Simulation summary

formula  space group  case  method  DOS within ~0.4 eV of E_F [states/eV per atom]
hafnium tungsten nitride (HfWN2)  P-6m2, hexagonal  Cl incorporated on the N sublattice (Cl_N), 1/18 substitution  PBEsol  0.404